LiTiP2S6 (space group C2), double counting: following, kelvin: 600 | PBEsol+DMFT at 600 K | share of the density of states projected onto magnetic ions at the poorer edge of that gap: 78 %
MnO6Sn2 (space group P42/mnm) | r²SCAN | net magnetic moment μ: 0.3 Bohr magnetons per atom
GeP (space group P4/mmm) | r2SCAN+D4 | crystallographic density Dx: 4.85 g/cm3 | N(EF): 0.243 per eV per atom [expt.: GeP (tetragonal high-pressure phase (distorted NaCl), quenched, I4mm): density 4.9 g/cm³ (X-ray density)]
BaCO3 (space group R3m) | PBE | computed VBM–CBM gap: 4.5 eV